DFT results

Q: What does r²SCAN+rVV10 give for Li₃Mg₂Cu₃Ge₂Si (Imm2)?
A: The V/N is 14.2 Å³/atom.